Q: What does r²SCAN+U give for tungsten bronze-type Ta5CeK2O15?
A: The ratio of bulk modulus to shear modulus is 1.72, the longitudinal sound velocity v_L is 6.65 km s⁻¹, the shear sound velocity is 3.80 km s⁻¹, the average acoustic velocity is 4.23 km s⁻¹, the Debye temperature is 529 K and the minimum lattice thermal conductivity κ_min is 1.4 W/(m K).

Q: What does r²SCAN+rVV10 give for RhNiSrBa (No. 160) (remark: metallic, and in good metals electrons carry most of the heat)?
A: The ratio of bulk modulus to shear modulus is 2.83, the longitudinal sound velocity v_L is 2.67 km s⁻¹, the shear sound velocity is 1.31 km s⁻¹, the average acoustic velocity is 1.47 km s⁻¹, the Debye temperature is 138 K and the minimum lattice thermal conductivity κ_min is 0.29 W/(m K).

Q: What does r2SCAN give for Rh4Ca3Ge4 (No. 217) (remark: metallic, and in good metals electrons carry most of the heat)?
A: The ratio of bulk modulus to shear modulus is 2.73, the longitudinal sound velocity v_L is 5.14 km s⁻¹, the shear sound velocity is 2.55 km s⁻¹, the average acoustic velocity is 2.87 km s⁻¹, the Debye temperature is 316 K and the minimum lattice thermal conductivity κ_min is 0.78 W/(m K).

Task: estimate the r²SCAN+rVV10 result for C10H20CdN10O10 (No. 2).
Answer: ratio of bulk modulus to shear modulus 3.43, longitudinal sound velocity v_L 4.22 km s⁻¹, shear sound velocity 1.93 km s⁻¹, average acoustic velocity 2.18 km s⁻¹, Debye temperature 310 K and minimum lattice thermal conductivity κ_min 1.0 W/(m K)